Calculated properties

Within r²SCAN, the Fe_B defect in cubic BN (1 out of 27) is found to have an a-axis length of 3.649 Å, a ⟨dNN⟩ (dopant site, 4-fold coordination) of 1.805 Å and a per-atom volume change ΔV/V0 of 3.325 %.

The As_Si defect (site 1 of 2) in keatite (SiO2) (1 out of 12) was studied in HSE06, where its a-axis length equals 7.398 Å, its c-axis lattice parameter equals 9.181 Å, its ⟨dNN⟩ (dopant site, 4-fold coordination) equals 1.790 Å and its per-atom volume change ΔV/V0 equals -1.781 %.

YZnAsO (space group R-3m) was studied in r²SCAN, where its a-axis length equals 3.950 Å and its c-axis lattice parameter equals 30.89 Å.

The As_Se defect (site 4 of 4) in Cd3Zn5Se4Te4 (space group R3m, #160) (1 out of 12) was studied in r²SCAN, where its a-axis length equals 4.257 Å, its c-axis lattice parameter equals 85.12 Å, its ⟨dNN⟩ (dopant site, 4-fold coordination) equals 2.545 Å and its per-atom volume change ΔV/V0 equals -0.296 %.

Within r²SCAN, La substituting for Ca in Ca2CuO3 (space group Immm) (1 in 10) is found to have an a-axis length of 3.267 Å, a length of lattice vector b of 3.815 Å, a c-axis lattice parameter of 12.23 Å, a ⟨dNN⟩ (dopant site, 7-fold coordination) of 2.484 Å and a per-atom volume change ΔV/V0 of 2.493 %.

The Zn_Sn defect in Au3In4Sn2 (space group P-3m1, #164) (1 out of 8) was studied in r²SCAN, where its a-axis length equals 4.692 Å, its c-axis lattice parameter equals 11.27 Å, its ⟨dNN⟩ (dopant site, 4-fold coordination) equals 2.773 Å and its per-atom volume change ΔV/V0 equals -1.416 %.

Within r²SCAN, Co substituting for V in Rb2LiVF6 (space group Fm-3m) (1 in 4) is found to have an a-axis length of 8.179 Å, a ⟨dNN⟩ (dopant site, 6-fold coordination) of 2.023 Å and a per-atom volume change ΔV/V0 of 0.099 %.

Lu3TlC (space group Pm-3m, #221) was studied in r²SCAN, where its a-axis length equals 4.750 Å.